SrPt3Si2 (P6/mmm) by DFT-HSE06 -> theoretical bandgap energy 0.0 eV
triclinic C12H11BrN2O2S (#2) by DFT-HSE06 -> theoretical bandgap energy 2.8 eV
triclinic HgGaCl4 (#2) by DFT-HSE06 -> theoretical bandgap energy 3.9 eV
PdC10N2H10I2 (C2/m) by DFT-HSE06 -> theoretical bandgap energy 2.9 eV
hexagonal Sc3Cu3Ge2Si (#189) by DFT-HSE06 -> theoretical bandgap energy 0.0 eV
orthorhombic BaGaF5 (#19) by DFT-HSE06 -> theoretical bandgap energy 8.5 eV
monoclinic Mo4Cr2Al3C3 (#15) by DFT-r2SCAN -> theoretical bandgap energy 0.0 eV
Cs2Be3S4 (Ibam) by DFT-HSE06 -> theoretical bandgap energy 3.9 eV
trigonal GdCu2ScO4 (#164) by DFT-HSE06 -> theoretical bandgap energy 3.7 eV
tetragonal BaAg2SeS (#108) by DFT-HSE06 -> theoretical bandgap energy 1.7 eV
triclinic C11H16O5 (#2) by DFT-HSE06 -> theoretical bandgap energy 5.1 eV
monoclinic LiNpF5 (#15) by DFT-HSE06 -> theoretical bandgap energy 4.2 eV